Simulation summary

Task: estimate the PBEsol result for a (100)-oriented surface of Ga<sub>2</sub>CuSc<sub>2</sub> [P4/mbm, no. 127] (t<sub>film</sub> = 9.7 Å).
Answer: γ<sub>surf</sub> 1.7 J/m²

Q: What does optB86b-vdW give for a (110)-oriented surface of Rh<sub>3</sub>Ir<sub>7</sub> [C2/m, no. 12] (t<sub>film</sub> = 11.0 Å) (remark: doubtful: it includes the strain energy of another functional's geometry)?
A: The γ<sub>surf</sub> is 3.3 J/m².

Q: What does HSE06 give for a (110)-oriented surface of In<sub>2</sub>Ag<sub>3</sub>Au<sub>8</sub> [Cmmm, no. 65] (t<sub>film</sub> = 14.0 Å) (remark: doubtful: it includes the strain energy of another functional's geometry)?
A: The γ<sub>surf</sub> is 0.7 J/m².

Task: estimate the HSE06 result for a (001)-oriented surface of Cr<sub>2</sub>Zr<sub>2</sub>HfN<sub>5</sub> [C2/m, no. 12] (t<sub>film</sub> = 9.8 Å) (remark: doubtful: it includes the strain energy of another functional's geometry).
Answer: γ<sub>surf</sub> 1.6 J/m²

Task: estimate the r2SCAN result for the (100) surface of Ru2Rh3Pt4 [C2/m] (21.8 Å film).
Answer: γ<sub>surf</sub> 2.9 J/m²

Task: estimate the PBEsol+SOC result for the (010) surface of SrCuCo2F8 [Cmmm] (7.2 Å film) (remark: doubtful: it includes the strain energy of another functional's geometry).
Answer: γ<sub>surf</sub> 0.3 J/m²

Task: estimate the SCAN+rVV10 result for a (10-10)-oriented surface of AlCoHf [P-62m, no. 189] (t<sub>film</sub> = 11.8 Å) (remark: doubtful: it includes the strain energy of another functional's geometry).
Answer: γ<sub>surf</sub> 2.6 J/m²

Q: What does LDA give for a (110)-oriented surface of HgPb<sub>2</sub>O<sub>2</sub>Cl<sub>2</sub> [C2/m, no. 12] (t<sub>film</sub> = 7.3 Å) (remark: doubtful: it includes the strain energy of another functional's geometry)?
A: The γ<sub>surf</sub> is 0.6 J/m².

Q: What does PET-OMat-S (machine-learned potential) give for a (010)-oriented surface of MoW<sub>2</sub>Ta [Immm, no. 71] (t<sub>film</sub> = 6.7 Å)?
A: The γ<sub>surf</sub> is 3.0 J/m².

Task: estimate the HSE06 result for a (100)-oriented surface of WTa<sub>2</sub>Zr<sub>2</sub>C<sub>5</sub> [C2/m, no. 12] (t<sub>film</sub> = 4.6 Å) (remark: doubtful: it includes the strain energy of another functional's geometry).
Answer: γ<sub>surf</sub> 3.8 J/m²

Q: What does PBEsol give for a (100)-oriented surface of Ni<sub>2</sub>LaSbN [Cmcm, no. 63] (t<sub>film</sub> = 5.6 Å)?
A: The γ<sub>surf</sub> is 1.5 J/m².

Q: What does MS-PBEl give for a (101)-oriented surface of Zn<sub>4</sub>PdHf [P4/mmm, no. 123] (t<sub>film</sub> = 11.5 Å) (remark: doubtful: it includes the strain energy of another functional's geometry)?
A: The γ<sub>surf</sub> is 1.5 J/m².

Task: estimate the r2SCAN result for a (100)-oriented surface of Co<sub>4</sub>ScSb<sub>2</sub> [P4<sub>2</sub>/mnm, no. 136] (t<sub>film</sub> = 3.6 Å).
Answer: γ<sub>surf</sub> 1.2 J/m²

Q: What does r2SCAN give for a (010)-oriented surface of ordered PbS<sub>0.75</sub>Se<sub>0.25</sub> [P2<sub>1</sub>/m, no. 11] (t<sub>film</sub> = 4.2 Å)?
A: The γ<sub>surf</sub> is 0.2 J/m².

Task: estimate the r2SCAN result for a (11-20)-oriented surface of AlCuSe<sub>2</sub> [R3m, no. 160] (t<sub>film</sub> = 5.9 Å).
Answer: γ<sub>surf</sub> 0.4 J/m²

Task: estimate the PBEsol result for the (11-20) surface of MoN2 [P-6m2] (5.8 Å film).
Answer: γ<sub>surf</sub> 3.3 J/m²

Q: What does HSE06 give for the (11-20) surface of Zn4S3Te [R3m] (5.9 Å film)?
A: The γ<sub>surf</sub> is 0.3 J/m².

Task: estimate the MS-B86bl result for a (001)-oriented surface of Al<sub>8</sub>Ga<sub>2</sub>V [P-1, no. 2] (t<sub>film</sub> = 13.9 Å) (remark: doubtful: it includes the strain energy of another functional's geometry).
Answer: γ<sub>surf</sub> 1.0 J/m²

Q: What does HSE12 give for the (001) surface of PbS2 [Pa-3] (10.3 Å film) (remark: doubtful: it includes the strain energy of another functional's geometry)?
A: The γ<sub>surf</sub> is 0.2 J/m².

Q: What does r2SCAN+SOC give for a (110)-oriented surface of CuY<sub>5</sub>Te<sub>4</sub> [I4/m, no. 87] (t<sub>film</sub> = 20.1 Å) (remark: doubtful: it includes the strain energy of another functional's geometry)?
A: The γ<sub>surf</sub> is 0.6 J/m².

Task: estimate the SevenNet-0 (machine-learned potential) result for a (110)-oriented surface of Al<sub>2</sub>CoFe [Fm-3m, no. 225] (t<sub>film</sub> = 4.0 Å).
Answer: γ<sub>surf</sub> 2.1 J/m²

Q: What does SevenNet-l3i5 (machine-learned potential) give for a (010)-oriented surface of double perovskite ReLa<sub>2</sub>LiO<sub>6</sub> (t<sub>film</sub> = 8.5 Å)?
A: The γ<sub>surf</sub> is 0.8 J/m².

Task: estimate the PET-OMat-S (machine-learned potential) result for a (001)-oriented surface of Ga<sub>2</sub>Zn<sub>2</sub>Hf [Cmcm, no. 63] (t<sub>film</sub> = 7.7 Å).
Answer: γ<sub>surf</sub> 1.3 J/m²

Task: estimate the LDA result for the (010) surface of Au3Sb2 [Ibam] (5.7 Å film) (remark: doubtful: it includes the strain energy of another functional's geometry).
Answer: γ<sub>surf</sub> 0.9 J/m²